First-principles data

monoclinic ordered Cd0.5Hg0.5Br2 [#12], two-dimensional structure, 1L; HSE06@PBE; calculated Eg^dir 3.313 eV
rhombohedral ordered Ga0.6Al0.4As [#160]; GGA-PBE; formation energy -0.4 eV atom⁻¹